G₀W₀@HSE06 predicts that monoclinic YAl₃N₄ (space group Cm, monoclinic) has a smallest direct quasiparticle gap from G0W0 on top of HSE06 of 5.00 eV and a minimum direct gap minus fundamental gap (G0W0 on HSE06) of 0.58 eV.

G₀W₀@HSE06 gives orthorhombic Na₂ZnOF₂ (space group Cmc2₁, orthorhombic) a smallest direct quasiparticle gap from G0W0 on top of HSE06 of 6.46 eV and a minimum direct gap minus fundamental gap (G0W0 on HSE06) of 0.04 eV.